WC predicts that the (10-10) surface plane of trigonal AuPdSb2 [P-3m1, trigonal] (7.4 Å thick film) (remark: doubtful: it includes the strain energy of another functional's geometry) has a surface energy of 0.6 J m⁻².

r2SCAN+rVV10 gives the (110) surface plane of cubic PtFeTiLi [F-43m, cubic] (8.3 Å thick film) (remark: doubtful: it includes the strain energy of another functional's geometry) a surface energy of 1.6 J m⁻².

DFT-PBEsol gives the (100) surface plane of monoclinic Ru2V5 [C2/m, monoclinic] (9.3 Å thick film) a surface energy of 3.4 J m⁻².

DFT-PBEsol predicts that the (10-10) surface plane of hexagonal CuCaAs [P-62m, hexagonal] (17.5 Å thick film) has a surface energy of 1.0 J m⁻².

HSE03 gives the (10-10) surface of Ni3Sn [P63/mmc] (4.5 Å film) (remark: doubtful: it includes the strain energy of another functional's geometry) a surface energy of 1.5 J m⁻².

DFT-HSE06 gives the (11-20) surface plane of rhombohedral AlZn2Ba [R-3m, rhombohedral] (4.4 Å thick film) (remark: doubtful: it includes the strain energy of another functional's geometry) a surface energy of 0.7 J m⁻².

DFT-PBEsol predicts that the (101) surface of MnFe2F8 [I-42m] (4.3 Å film) (remark: not the ground state) has a surface energy of 0.3 J m⁻².

mBEEF gives the (100) surface plane of tetragonal Ni2PtMo [I4/mmm, tetragonal] (7.5 Å thick film) (remark: doubtful: it includes the strain energy of another functional's geometry) a surface energy of 2.5 J m⁻².

DFT-HSE06 predicts that the (10-11) surface plane of quartz-type GeO2 (10.3 Å thick film) has a surface energy of 1.4 J m⁻².

DFT-r2SCAN predicts that the (110) surface of WPt3Ni [C2/c] (8.4 Å film) has a surface energy of 2.3 J m⁻².

r2SCAN+SOC gives the (001) surface plane of tetragonal Rh2Ta [I4_1/amd, tetragonal] (12.0 Å thick film) a surface energy of 2.8 J m⁻².

PET-OMat-S (machine-learned potential) gives the (11-20) surface plane of rhombohedral Cu3Ag [R-3m, rhombohedral] (5.3 Å thick film) a surface energy of 1.2 J m⁻².

DFT-HSE06 gives the (110) surface plane of tetragonal Zn2CoSc3 [P4/mmm, tetragonal] (4.5 Å thick film) (remark: doubtful: it includes the strain energy of another functional's geometry) a surface energy of 1.5 J m⁻².

AM05 gives the (100) surface plane of orthorhombic W3In2O12 (13.5 Å thick film) a surface energy of 0.3 J m⁻².

HISS gives the (0001) surface plane of hexagonal SnGa2Au2 [P6_3/mmc, hexagonal] (6.4 Å thick film) (remark: doubtful: it includes the strain energy of another functional's geometry) a surface energy of 0.9 J m⁻².

DFT-r2SCAN predicts that the (10-10) surface of TiPd7Cu4 [P-3m1] (3.7 Å film) has a surface energy of 1.8 J m⁻².

DFT-PBEsol predicts that the (100) surface of BeCdSn2As4 [I-4] (11.6 Å film) has a surface energy of 0.7 J m⁻².

SevenNet-l3i5 (machine-learned potential) gives the (10-10) surface plane of hexagonal CrBaS3 [P6_3/mmc, hexagonal] (5.7 Å thick film) a surface energy of 0.2 J m⁻².

DFT-PBEsol gives the (11-20) surface plane of trigonal BiGaCsH [P3m1, trigonal] (11.3 Å thick film) a surface energy of 0.3 J m⁻².

MEAM (force field) predicts that the (0001) surface plane of hexagonal Al3Co [P6_3/mmc, hexagonal] (3.7 Å thick film) has a surface energy of 1.7 J m⁻².

DFT-r2SCAN gives the (100) surface plane of tetragonal Ni2PtW [I-4m2, tetragonal] (3.6 Å thick film) a surface energy of 2.7 J m⁻².

DFT-PBEsol predicts that the (010) surface plane of monoclinic GaCd2AgSe4 [Cm, monoclinic] (4.2 Å thick film) has a surface energy of 0.2 J m⁻².

PET-MAD-S 1.6 (machine-learned potential) gives the (110) surface plane of monoclinic PbAg2Br4 [C2/m, monoclinic] (12.7 Å thick film) a surface energy of 0.2 J m⁻².

DFT-r2SCAN gives the (001) surface plane of monoclinic AlNi2Pt6 [C2/m, monoclinic] (7.7 Å thick film) a surface energy of 2.3 J m⁻².

DFT-PBEsol predicts that the (110) surface of GaVO4 [Cmcm] (9.2 Å film) has a surface energy of 2.0 J m⁻².

HSE03 predicts that the (010) surface plane of orthorhombic Co3FeGe [Cmcm, orthorhombic] (14.1 Å thick film) (remark: doubtful: it includes the strain energy of another functional's geometry) has a surface energy of 2.5 J m⁻².

AM05 gives the (10-10) surface plane of hexagonal Pd2YSi [P6_3/mmc, hexagonal] (3.7 Å thick film) (remark: doubtful: it includes the strain energy of another functional's geometry) a surface energy of 1.9 J m⁻².

DFT-HSE06 gives the (001) surface plane of tetragonal Sn6InNi4 [I-42m, tetragonal] (14.1 Å thick film) (remark: doubtful: it includes the strain energy of another functional's geometry) a surface energy of 0.5 J m⁻².

MACE-MPA-0 (machine-learned potential) gives the (001) surface plane of orthorhombic Ga2IrO6 [Pnnm, orthorhombic] (12.5 Å thick film) a surface energy of 1.1 J m⁻².

DFT-HSE06 predicts that the (110) surface plane of tetragonal MoV2Nb [P4/mmm, tetragonal] (6.5 Å thick film) (remark: doubtful: it includes the strain energy of another functional's geometry) has a surface energy of 2.7 J m⁻².

DFT-HSE06 gives the (11-20) surface plane of hexagonal SnNb4C2S [P-6m2, hexagonal] (6.5 Å thick film) (remark: doubtful: it includes the strain energy of another functional's geometry) a surface energy of 2.2 J m⁻².

DFT-r2SCAN gives the (110) surface plane of orthorhombic SnAg4Au [Amm2, orthorhombic] (7.7 Å thick film) (remark: doubtful: the cells may differ in a second way, such as a distortion that only some of them made, so their differences needn't come from the stated change) a surface energy of 0.7 J m⁻².